Calculated properties

1. zinc-blende BP (F-43m): DFT-PBEsol directionally averaged hole effective mass (harmonic mean) 0.277 m_e, median ħω of optical transitions 5.886 eV
2. C4Cu2KRb (P4/mmm), 2/2 superlattice: DFT-HSE06 directionally averaged hole effective mass (harmonic mean) 1.045 m_e
3. GeO2Pt2Sn (Pc), 2/2 superlattice: DFT-PBEsol directionally averaged hole effective mass (harmonic mean) 1.075 m_e
4. C2CuRb (P42/mmc): DFT (LDA) directionally averaged hole effective mass (harmonic mean) 0.979 m_e, median ħω of optical transitions 4.098 eV
5. K6OS2 (P-3m1): DFT (LDA) directionally averaged hole effective mass (harmonic mean) 1.357 m_e, median ħω of optical transitions 5.483 eV
6. In2SeS (P2/m), 1 + 1 superlattice: r²SCAN+D4 directionally averaged hole effective mass (harmonic mean) 0.436 m_e, median ħω of optical transitions 4.105 eV
7. USbAsO6 (C2/m), 2 + 2 superlattice: rVV10 directionally averaged hole effective mass (harmonic mean) 1.772 m_e
8. CdCsLaS3 (Cmcm): DFT-PBEsol (remark: doubtful: two programs disagree under PBEsol) directionally averaged hole effective mass (harmonic mean) 0.841 m_e
9. AgAl2BrS3 (Cm): DFT-HSE06 (remark: doubtful) directionally averaged hole effective mass (harmonic mean) 1.436 m_e
10. CuLiO2Sr (Imma), 1/1 superlattice: vdW-DF-C09 directionally averaged hole effective mass (harmonic mean) 0.820 m_e
11. CeN4Sr2Zr (P2/c), 2/2 superlattice: DFT-r2SCAN directionally averaged hole effective mass (harmonic mean) 0.738 m_e
12. ScSeF (P4/nmm): HISS+SOC directionally averaged hole effective mass (harmonic mean) 0.412 m_e